Computed values

| crystal | symmetry | system | functional | mean distance to the nearest neighbour [Å] | distance between the film's outermost nuclei [Å] | shortest distance between two atoms [Å] |
|---|---|---|---|---|---|---|
| HfC (0001) surface | P63/mmc, No. 194 | film 4.6 angstroms in thickness | DFT-PBE | 2.157 | 2.183 | 2.157 |